With DFT (r2SCAN), we obtain for the (110) facet of NbIr₅Ga₄ [No. 123] (4.2 Å film) an electronic DOS in a window of about ±0.2 eV centered on the Fermi energy of 0.847 states/eV per atom.
With hybrid DFT (HSE06), we obtain for the (112̄0) facet of ordered InP₀.₅As₀.₅ [No. 187] (7.7 Å film) (remark: doubtful) an electronic DOS in a window of about ±0.2 eV centered on the Fermi energy of 0.278 states/eV per atom.
With DFT (r2SCAN), we obtain for the (001) facet of pyrite LiO₂ (12.0 Å film) an electronic DOS in a window of about ±0.2 eV centered on the Fermi energy of 0.360 states/eV per atom.
With DFT (PBEsol), we obtain for the (110) surface of RuIrO4 [I41md] (4.5 Å film) an electronic DOS in a window of about ±0.2 eV centered on the Fermi energy of 0.862 states/eV per atom.
With DFT (PBEsol), we obtain for the (110) facet of ScPdIn₂ [No. 12] (4.5 Å film) (remark: doubtful) an electronic DOS in a window of about ±0.2 eV centered on the Fermi energy of 0.726 states/eV per atom.
With HISS, we obtain for the (101̄0) facet of ZrFeSb [No. 186] (11.2 Å film) an electronic DOS in a window of about ±0.2 eV centered on the Fermi energy of 0.362 states/eV per atom, a spin polarization around the Fermi energy of -37.54 % and a largest atomic spin magnetic moment of 3.046 μ_B.
Calculations on the (101̄0) facet of hexagonal ZrO [No. 189] (7.6 Å film) with hybrid DFT (HSE06) yield an electronic DOS in a window of about ±0.2 eV centered on the Fermi energy of 0.368 states/eV per atom.
Calculations on the (101̄0) facet of Y₃Ir₂NiAl₃ [No. 189] (6.0 Å film) with HSEsol yield an electronic DOS in a window of about ±0.2 eV centered on the Fermi energy of 0.564 states/eV per atom.
With DFT-LDA, we obtain for the (10-10) surface of BaPt3 [R-3m] (3.9 Å film) an electronic DOS in a window of about ±0.2 eV centered on the Fermi energy of 0.787 states/eV per atom.
With DFT (PBEsol), we obtain for the (101̄0) facet of MoNi₅ [No. 189] (11.3 Å film) an electronic DOS in a window of about ±0.2 eV centered on the Fermi energy of 1.192 states/eV per atom.
Calculations on ScTiCo₂ [No. 123] with DFT (PBEsol) yield an electronic DOS in a window of about ±0.2 eV centered on the Fermi energy of 0.811 states/eV per atom, a mean Fermi speed of 3.129 10⁵ m/s, a spin polarization around the Fermi energy of 4.38 % and a largest atomic spin magnetic moment of 0.467 μ_B.
Calculations on Y₅PtZn₄ [No. 123] with BEEF-vdW yield an electronic DOS in a window of about ±0.2 eV centered on the Fermi energy of 0.880 states/eV per atom.
With optPBE-vdW, we obtain for SnTe₅ [No. 10] an electronic DOS in a window of about ±0.2 eV centered on the Fermi energy of 0.456 states/eV per atom.
Calculations on BaCu₂P₂ [No. 129] with EV93 yield an electronic DOS in a window of about ±0.2 eV centered on the Fermi energy of 0.410 states/eV per atom.
Calculations on the (101) facet of ordered ScIn₀.₈Ga₀.₂ [No. 123] (9.4 Å film) with DFT (r2SCAN) (remark: doubtful) yield an electronic DOS in a window of about ±0.2 eV centered on the Fermi energy of 0.834 states/eV per atom.
Calculations on the (101̄0) facet of Ta₄W₂Mo₃ [No. 164] (11.7 Å film) with DFT (r2SCAN) yield an electronic DOS in a window of about ±0.2 eV centered on the Fermi energy of 0.788 states/eV per atom.